{"compound": "gas-phase reaction Mo(cyclo[CH2CHCHCHCHCHCH])(CO)2 + Si(OH)2(OSiH3)2 → MoH(cyclo[CH2CHCHCHCHCHCH])(OSi(OH)(OSiH3)2)(CO)2", "system": "second reactant: a molecular model of a geminal silanol; surface modeled: silica", "method": "transition-state theory with Eckart tunneling on ωB97M-V//ωB97X-D3(BJ)", "remark": "not checked against measurements; overstated, as the saddle lies below the reactants", "log10 of the reaction probability per collision (100 °C, high-pressure limit)": -6.8, "log10 of the reaction probability per collision (200 °C, high-pressure limit)": -7.0, "log10 of the reaction probability per collision (300 °C, high-pressure limit)": -7.0, "log10 of the reaction probability per collision (400 °C, high-pressure limit)": -7.1}
{"compound": "gas-phase reaction AlH(N(CH3)2)2 → AlH(N(CH3)2) + N(CH3)2", "method": "RPBE//PBE0-D3(BJ)", "remark": "not checked against measurements", "reaction enthalpy at 298 K [kJ/mol]": 317.5}
{"compound": "clean (0001) surface of ruthenium", "system": "band of the symmetric Mo-O stretch of O bonded to Mo and Ru (one mode per cell) at the reacting site after the step MoO2Cl2 → MoO2Cl* + Cl*, cell area 1.0 nm²", "method": "PBEsol", "remark": "the product may have lower forms", "mean length of the stretching bonds [Å]": 1.782}
{"compound": "aqueous species Ta(O₂)₂(OH)₃²⁻", "system": "distorted pentagonal bipyramidal, singlet, ligand bound by 4 O; ligand, in any protonation state: peroxide", "method": "ωB97M-V/SMD//B3LYP-D4 with no outer waters", "intrinsic atomic orbital charge on Ta [e]": 1.90, "mean intrinsic atomic orbital charge per O2 ligand [e]": -1.14, "mean intrinsic atomic orbital charge per hydroxide ligand [e]": -0.54, "intrinsic atomic orbital charge on the most positive H [e]": 0.392}
{"compound": "Si₂H₆ adsorbed on tetragonal MoSi₂(110) with mixed Mo/Si termination", "method": "rev-vdW-DF2", "remark": "an adsorbate has partly split", "zero-point energy change on adsorption [eV]": -0.01, "net Bader charge on the adsorbate [e]": -0.47, "work function change on adsorption (one adsorbate per 1.25 nm²) [eV]": 0.10, "highest harmonic wavenumber of the adsorbate [cm-1]": 2119}
{"compound": "amorphous Al2SiO5", "system": "reaction Al-O + HF → Al-F + H-O of one molecule with one Al-O bond, at one 1.8 Å bond picked as typical, with the attacked Al bonded to 4 O, and the leaving O to 3 Al at angles of 123° and 127° to the bond", "method": "r2SCAN+rVV10", "remark": "a learned potential made the glass; other bonds change too; the molecule falls apart with no barrier; the attacked bond doesn't fully break", "zero-point correction to the reaction energy (from the free gas and the empty glass) [eV]": 0.12}
{"compound": "clean (100)-oriented TiN surface", "system": "surface Ti atom (bonded to 5 N, and to C of the adsorbate; 0.1 Å below the adsorbate-free surface's top heavy atom) beside intact adsorbed AlEt3, adsorbate coverage of 0.86 per nm²", "method": "r2SCAN on r2SCAN+rVV10 geometries", "Bader charge of Ti (ground state) [e]": 1.81, "Bader charge of Ti (with the core hole, counting its charge) [e]": 1.43}
{"compound": "H₂_ad → 2 H_ad on Mo(110) with a preadsorbed H layer of 8.0 atoms nm⁻²", "system": "surface cell area 1.12 nm²", "method": "rev-vdW-DF2", "remark": "this method missed its lab check on clean surfaces' barriers; it may split as it lands", "activation barrier from the adsorbed reactant [eV]": 0.06}